Simulation summary

1T-NbTe2 in P-3m1, trigonal, -3% biaxial strain in the (0001) plane by vdW-DF-C09 => calculated bandgap 0.00 eV [expt.: unstrained NbTe2 (C2/m): band gap = 0 eV (a metal, no gap)]
Ga4Te2SeS in P3m1, +2.4% biaxial strain in the (0001) plane by GW (G0W0 from PBE) (remark: doubtful: the step to a band edge, which was taken from another method's bands, may not hold here) => calculated bandgap 0.00 eV
MgI2 in R-3m, rhombohedral by HSE06@PBE => calculated bandgap 4.18 eV
CaCu5-type YCo5, -1.5% biaxial strain in the (0001) plane by r2SCAN => calculated bandgap 0.00 eV